DFT results

the electron-induced breakup of a free OCH$_2$CF$_3$ molecule into structurally rearranged CF$_3$CH$_2$⁺, a neutral oxygen atom and 2 outgoing electrons (parent molecule: 2,2,2-trifluoroethoxyl radical) was studied in r²SCAN-D4//ωB97X-D3(BJ) (remark: not checked against measurements), where its thermochemical threshold energy at 0 K equals 12.95 eV. The reaction NH3(g) + C2H5* → NH2* + C2H6(g) (exchange with a surface group; the molecule's H atom bonds to the surface group's C atom, and the rest of the molecule stays on the surface) at a surface Ga atom on (0001) surface of GaN, hydrogen-terminated away from the reaction site (θ_H = 0.75 ML, neighbouring Ga site occupied by H, cell area 1.05 nm²) was studied in RPBE//r²SCAN+rVV10 (remark: not checked against measurements), where its adsorption energy before reaction (negative if bound) equals -1.15 eV, its reaction energy (from the separated reactants to the separated products) equals -0.87 eV, its reaction energy (from the separated reactants to the adsorbed products, before desorption) equals -0.60 eV and its desorption energy of the gaseous product equals -0.27 eV.